- SiO2(101) (α-cristobalite, 4.9 single silanols/nm²), band of the bend of OH bonded to Si (the higher in wavenumber of 2 such; one mode per cell) at the reacting site after the step O-Ru(C5H5)* + H2O + H2O → O-Ru(OH)* + CpH + H2O (earlier: RuCp2 binds at O-H and loses Cp as CpH), 1.6 nm² supercell: r²SCAN+rVV10 (remark: not checked against measurements; the product may have lower forms) IR intensity per cell from the dynamic dipole normal to the surface 23 km/mol